Task: estimate the r²SCAN+rVV10 result for the band of the antisymmetric C-H stretch of CH3 bonded to C (2 modes per cell) at the reacting site before the step O-Hf(NEtMe)(OH)2* + H2O → O-Hf(OH)3* + HNEtMe (earlier: Hf(NEtMe)4 binds at O-H and loses NEtMe as HNEtMe, then H2O replaces the grafted group's NEtMe with OH, releasing HNEtMe (twice)) on SiO2(101) (α-cristobalite, 4.9 single silanols/nm²) (1.6 nm² supercell) (remark: such values missed their lab check in r2SCAN+rVV10).
Answer: harmonic freq. (intensity-weighted avg.) 3095 cm-1, anharmonic vibrational frequency in the Morse approximation 2967 cm-1 and harmonic frequency of the deuterated isotopologue (D replacing H) 2292 cm-1

Task: estimate the rev-vdW-DF2 result for the band of the bend of SiH bonded to three Si (2 modes per cell) beside the reacting site before the step H2O(g) → OH* + H* (at the two atoms of one dimer (bare Si and bare Ge)) on otherwise H-covered Si(001)-2×1 (2.4 nm² cell).
Answer: harmonic freq. (intensity-weighted avg.) 593 cm-1